formula  symmetry  case  theory  density [g/cm³]  cohesive energy [eV/atom]
In2CaTe2I2  P3m1  NSP calculation  r2SCAN+rVV10  4.90  3.24